{"compound": "aqueous cleavage of the B-O bond of [B(OH)2(OOH)-OH]⁻ by H2O2 (keeping its O-O bond)", "system": "reactants plus 3 explicit H2O, etchant conc. 1 M, dissociative mechanism", "method": "LC-ωPBE-D3(BJ)/SMD//B3LYP-D4", "remark": "this method missed its lab check", "Gibbs free energy of association of the separated reactants into the reactant complex at 25 °C [kJ/mol]": 14.3, "Gibbs energy of the first transition state relative to the separated reactants (B-O breaks and H transfer, 25 °C) [kJ/mol]": 73.6, "ΔG(separated reactants → intermediate) for bond cleavage without replacement at 25 °C [kJ/mol]": 35.9, "G_rel(TS2) at 25 °C (B–O bond making, isolated reactants = 0) [kJ/mol]": 63.8, "free energy of the product complex with respect to the isolated reactants at 25 °C [kJ/mol]": 10.6}
{"compound": "rupture of the silicon–oxygen bond of the low-k organosilicate model compound Si(CH3)(OH)2-OSiH3 by NH3 in an aqueous medium", "system": "explicit solvation by 3 further H2O, 1 mol dm⁻³ etchant, by an associative mechanism", "method": "r2SCAN-D4/SMD//B3LYP-D4", "remark": "this method missed its lab check", "Gibbs free energy of association of the separated reactants into the reactant complex at 25 °C [kJ/mol]": 15.6, "G(TS1) − G(separated reactants) for Si–N formation at 25 °C [kJ/mol]": 57.3, "Gibbs free energy change for forming the intermediate adduct from the separated reactants at 25 °C [kJ/mol]": 54.3, "relative free energy of TS2 at 25 °C (Si-O cleavage, separated reactants taken as zero) [kJ/mol]": 100.4, "free energy of the product complex with respect to the isolated reactants at 25 °C [kJ/mol]": 66.9}
{"compound": "splitting of the Ge-Ge bond by HF under aqueous conditions in the Ge(GeH3)3-GeH3 cluster representing germanium", "system": "3 extra explicit H2O, [etchant] = 1 M, direct route, no adduct", "method": "LC-ωPBE-D3(BJ)/SMD//B3LYP-D4", "remark": "this method missed its lab check", "Gibbs free energy of association of the separated reactants into the reactant complex at 25 °C [kJ/mol]": 25.6, "relative free energy of the TS (Ge-F formation, Ge-Ge cleavage and 4 H transfers, separated reactants = 0, 25 °C) [kJ/mol]": 188.6, "free energy of the product complex with respect to the isolated reactants at 25 °C [kJ/mol]": 49.0}
{"compound": "HF2⁻-mediated Al–O bond scission in the Al2O3 model cluster Al(OH)F(H2O)-OAl(OH)2(H2O) in water", "system": "1 M etchant, 3 more waters treated explicitly, bond from the metal to the incoming group forms first", "method": "ωB97M-V/SMD//B3LYP-D4", "remark": "this method missed its lab check; includes the metal's uptake of water; the metal may hold too few waters; forms with a further bridge, which can be much lower, were left out", "Gibbs free energy of association of the separated reactants into the reactant complex at 25 °C [kJ/mol]": 0.9, "G(TS1) − G(separated reactants) for Al–F bond formation with H transfer at 25 °C [kJ/mol]": 7.4, "free energy of intermediate 1 (bond not yet cleaved, new ligand other than water bound to the metal) at 25 °C with respect to the separated reactants [kJ/mol]": -65.8, "G_rel(TS2) at 25 °C (Al–F bond making, isolated reactants = 0) [kJ/mol]": -33.6, "G(INT2) − G(separated reactants) at 25 °C (bond intact, new non-aqua ligand on the metal) [kJ/mol]": -93.7, "G(TS3, Al-O breaking) − ΣG(isolated reactants) at 25 °C [kJ/mol]": -53.1}
{"compound": "Si–Si bond breaking by F⁻ attack on Si(SiH3)F2-SiH3 in water (cluster model for Si)", "system": "explicit solvation by 3 further H2O, 1 mol dm⁻³ etchant, by an associative mechanism", "method": "ωB97M-V/SMD//B3LYP-D4", "remark": "this method missed its lab check", "Gibbs free energy of association of the separated reactants into the reactant complex at 25 °C [kJ/mol]": 28.2, "Gibbs free energy of the first intermediate (adduct) relative to the separated reactants at 25 °C [kJ/mol]": -9.9, "ΔG of the second intermediate vs. separated reactants (bond broken, new group bound to the center, 25 °C) [kJ/mol]": 41.9, "Gibbs free energy of TS3 (Si–O bond formation with H transfer) relative to the separated reactants at 25 °C [kJ/mol]": 46.7, "free energy of the product complex with respect to the isolated reactants at 25 °C [kJ/mol]": -130.2}
{"compound": "the aqueous cleavage of the Si-C bond of Si(CH3)2(OH)-CH3 (a cluster model of a low-k organosilicate) by HF", "system": "3 further explicit waters, etchant at 1 mol/L, dissociative path", "method": "ωB97M-V/SMD//B3LYP-D4", "remark": "this method missed its lab check", "Gibbs free energy of association of the separated reactants into the reactant complex at 25 °C [kJ/mol]": 22.1, "Gibbs energy of the first transition state relative to the separated reactants (Si-C breaks and H transfer, 25 °C) [kJ/mol]": 158.0, "ΔG(separated reactants → intermediate) for bond cleavage without replacement at 25 °C [kJ/mol]": 113.3, "G_rel(TS2) at 25 °C (Si–F bond making, isolated reactants = 0) [kJ/mol]": 137.9, "free energy of the product complex with respect to the isolated reactants at 25 °C [kJ/mol]": -101.4}
{"compound": "the aqueous cleavage of the Ge-Si bond of GeHF2-SiH3 (a cluster model of SiGe) by F⁻", "system": "3 further explicit waters, etchant at 1 mol/L, associative path", "method": "PBE0-D3(BJ)/SMD//B3LYP-D4", "remark": "this method missed its lab check", "Gibbs free energy of association of the separated reactants into the reactant complex at 25 °C [kJ/mol]": 38.4, "Gibbs free energy of the first intermediate (adduct) relative to the separated reactants at 25 °C [kJ/mol]": 10.9, "G_rel(TS2) at 25 °C (Ge–O bond making, isolated reactants = 0) [kJ/mol]": 65.7, "ΔG of the second intermediate vs. separated reactants (adduct, 25 °C) [kJ/mol]": 64.0, "G(TS3, Ge-Si breaking) − ΣG(isolated reactants) at 25 °C [kJ/mol]": 148.8, "G(Int3) − G(separated reactants) at 25 °C (Int3: bond cleaved, new group on the centre) [kJ/mol]": 129.9}
{"compound": "the aqueous cleavage of the Si-O bond of Si(OH)F2-OSiH3 (a cluster model of SiO2) by H2O2 (keeping its O-O bond)", "system": "3 further explicit waters, etchant at 1 mol/L, associative path", "method": "DLPNO-CCSD(T)/CBS//B3LYP-D4 plus ωB97M-V/SMD solvation", "remark": "this method missed its lab check", "Gibbs free energy of association of the separated reactants into the reactant complex at 25 °C [kJ/mol]": 29.9, "G(TS1) − G(separated reactants) for Si–O bond formation with H transfer at 25 °C [kJ/mol]": 60.1, "Gibbs free energy of the first intermediate (adduct) relative to the separated reactants at 25 °C [kJ/mol]": 54.0, "ΔG‡(TS2, H transfer) measured from the separated reactants at 25 °C [kJ/mol]": 79.7, "ΔG of the second intermediate vs. separated reactants (adduct, 25 °C) [kJ/mol]": 77.1, "G(TS3, Si-O breaking) − ΣG(isolated reactants) at 25 °C [kJ/mol]": 76.0}
{"compound": "aqueous oxidation of the Ge-Ge bond of GeH3-GeH3 (a cluster model of germanium) by HO2⁻", "system": "oxidation in a single elementary step, 1 molar etchant, 3 more waters included explicitly", "method": "PBE0-D3(BJ)/SMD//B3LYP-D4", "remark": "this method missed its lab check", "Gibbs free energy of association of the separated reactants into the reactant complex at 25 °C [kJ/mol]": 18.4, "Gibbs energy of the transition state relative to the separated reactants (2 Ge-O bonds form, Ge-Ge breaks, O-O breaks and H transfer, 25 °C) [kJ/mol]": 110.8, "free energy of the product complex with respect to the isolated reactants at 25 °C [kJ/mol]": -315.2}
{"compound": "aqueous oxidation of the Si-Si bond of SiF-Si at a corner of a ten-atom cage cut from silicon and capped with H, as on a (111) face (a cluster model of silicon) by HO2⁻", "system": "3 additional explicit water molecules, 1 M etchant, stepwise oxidation", "method": "LC-ωPBE-D3(BJ)/SMD//B3LYP-D4", "remark": "this method missed its lab check", "Gibbs free energy of association of the separated reactants into the reactant complex at 25 °C [kJ/mol]": 15.8, "G(TS1) − G(separated reactants) for Si–O bond formation with H transfer at 25 °C [kJ/mol]": 50.4, "Gibbs free energy of the first intermediate (adduct) relative to the separated reactants at 25 °C [kJ/mol]": -3.3, "ΔG of the second intermediate vs. separated reactants (bond broken, new group bound to the center, 25 °C) [kJ/mol]": 26.3, "Gibbs energy of the third transition state relative to the separated reactants (Si-O forms, O-O breaks and H transfer, 25 °C) [kJ/mol]": 83.3, "free energy of the product complex with respect to the isolated reactants at 25 °C [kJ/mol]": -492.6}
{"compound": "aqueous-phase scission of the gallium–oxygen bond in GaF2(H2O)-OGa(OH)2(H2O) (a molecular model for Ga2O3) by the F⁻ ion", "system": "1 M etchant, 3 more waters treated explicitly, bond from the metal to the incoming group forms first", "method": "ωB97M-V/C-PCM//B3LYP-D4", "remark": "this method missed its lab check; includes the metal's uptake of water; the metal may hold too few waters; forms with a further bridge, which can be much lower, were left out", "Gibbs free energy of association of the separated reactants into the reactant complex at 25 °C [kJ/mol]": -26.3, "G(TS1) − G(separated reactants) for Ga–F formation at 25 °C [kJ/mol]": -6.9, "relative Gibbs energy ΔG of the intermediate (bond uncleaved, incoming non-water group bound to the metal, 25 °C, separated reactants as zero) [kJ/mol]": -57.5, "relative free energy of TS2 at 25 °C (Ga-O cleavage, separated reactants taken as zero) [kJ/mol]": -21.1, "free energy of the product complex with respect to the isolated reactants at 25 °C [kJ/mol]": -33.1}
{"compound": "the aqueous cleavage of the Sn-O bond of Sn(OH)2F-OSn(OH)3 (a cluster model of SnO2) by HF", "system": "3 further explicit waters, etchant at 1 mol/L, a path on which the metal first binds the new group", "method": "LC-ωPBE-D3(BJ)/SMD//B3LYP-D4", "remark": "this method missed its lab check; includes the metal's uptake of water; the metal may hold too few waters; forms with a further bridge, which can be much lower, were left out", "Gibbs free energy of association of the separated reactants into the reactant complex at 25 °C [kJ/mol]": -84.2, "relative Gibbs free energy of TS1 (Sn-F bond forming and 2 H transfers, 25 °C, separated reactants set to zero) [kJ/mol]": -65.9, "relative Gibbs energy ΔG of the intermediate (bond uncleaved, incoming non-water group bound to the metal, 25 °C, separated reactants as zero) [kJ/mol]": -112.8, "free energy of the product complex with respect to the isolated reactants at 25 °C [kJ/mol]": -102.6}
{"compound": "cleavage of the Ge–Ge bond in the Ge cluster model GeH(GeH3)F-GeH3 by aqueous HF2⁻", "system": "explicit solvation by 3 further H2O, 1 mol dm⁻³ etchant, by an associative mechanism", "method": "LC-ωPBE-D3(BJ)/SMD//B3LYP-D4", "remark": "this method missed its lab check", "Gibbs free energy of association of the separated reactants into the reactant complex at 25 °C [kJ/mol]": 31.0, "Gibbs free energy of the first intermediate (adduct) relative to the separated reactants at 25 °C [kJ/mol]": 25.6, "ΔG of the second intermediate vs. separated reactants (bond broken, new group bound to the center, 25 °C) [kJ/mol]": 143.3, "G_rel of the 3rd TS (2 H transfers, T = 25 °C, separated reactants as reference) [kJ/mol]": 151.7, "free energy of the product complex with respect to the isolated reactants at 25 °C [kJ/mol]": 9.7}
{"compound": "aqueous cleavage of the Si-N bond of Si(NH2)3-NH2 (a cluster model of silicon nitride) by acetic acid", "system": "explicit solvation by 3 further H2O, 1 mol dm⁻³ etchant, by an associative mechanism", "method": "r2SCAN-D4/SMD//B3LYP-D4", "remark": "this method missed its lab check", "Gibbs free energy of association of the separated reactants into the reactant complex at 25 °C [kJ/mol]": -3.9, "G(TS1) − G(separated reactants) for Si–O formation at 25 °C [kJ/mol]": 13.5, "Gibbs free energy change for forming the intermediate adduct from the separated reactants at 25 °C [kJ/mol]": -19.1, "relative free energy of TS2 at 25 °C (Si-N cleavage, separated reactants taken as zero) [kJ/mol]": 3.2, "free energy of the product complex with respect to the isolated reactants at 25 °C [kJ/mol]": -69.6}
{"compound": "reaction of aqueous OH⁻ with Si(SiH3)3-F (a cluster model of Si after halogen etching) that breaks the Si-F bond", "system": "1 further explicit water, etchant at 1 mol/L, associative path", "method": "LC-ωPBE-D3(BJ)/SMD//B3LYP-D4", "remark": "this method missed its lab check; with so few waters the separated reactants lie too high, so the etchant seems too reactive", "Gibbs free energy of association of the separated reactants into the reactant complex at 25 °C [kJ/mol]": 28.9, "Gibbs free energy change for forming the intermediate adduct from the separated reactants at 25 °C [kJ/mol]": -38.5, "relative free energy of TS2 at 25 °C (Si-F cleavage, separated reactants taken as zero) [kJ/mol]": -32.4, "free energy of the product complex with respect to the isolated reactants at 25 °C [kJ/mol]": -54.8}
{"compound": "the aqueous cleavage of the Si-F bond of Si(OSiH3)3-F (a cluster model of fluorinated SiO2) by HO2⁻ (keeping its O-O bond)", "system": "3 further explicit waters, etchant at 1 mol/L, associative path", "method": "PBE0-D3(BJ)/SMD//B3LYP-D4", "remark": "this method missed its lab check", "Gibbs free energy of association of the separated reactants into the reactant complex at 25 °C [kJ/mol]": 28.3, "Gibbs free energy change for forming the intermediate adduct from the separated reactants at 25 °C [kJ/mol]": -7.9, "relative free energy of TS2 at 25 °C (Si-F cleavage, separated reactants taken as zero) [kJ/mol]": 23.4, "free energy of the product complex with respect to the isolated reactants at 25 °C [kJ/mol]": -0.1}